Simulation summary

## monoclinic gallium oxide, substitutional vanadium impurity at the Ga site, charge +1, spin 1/2, on the Ga site with 6 O at a mean 2.00 Å, about Cs symmetry, nucleus: O with 2 Ga at 1.87 to 2.01 Å and 1 V at 1.88 Å, 1.88 Å from the atom with the most spin, mean of 2 alike
r²SCAN on HSE06 geometries results
remark: in a test radical the isotropic part was over 25% off the all-electron value
isotropic ¹⁷O HFCC: 3.03 MHz
¹⁷O anisotropic HFCC A_aniso (A∥ = A_iso + 2A_aniso): -5.01 MHz

## rutile titanium dioxide, substitutional Ru impurity at the Ti site, charge +2, spin 1, about C2 symmetry, nucleus: O with 2 Ti at 1.93 Å and 1 Ru at 2.07 Å, 2.07 Å from the atom with the most spin
HSE06 results
isotropic ¹⁷O HFCC: 0.36 MHz
¹⁷O anisotropic HFCC A_aniso (A∥ = A_iso + 2A_aniso): -1.41 MHz
¹⁷O CQ: -3.82 MHz
EFG asymmetry parameter η: 0.46
atomic spin population (Voronoi partitioning): 0.018 electrons
p-projected spin magnetization within the atom's PAW sphere: 0.009 electrons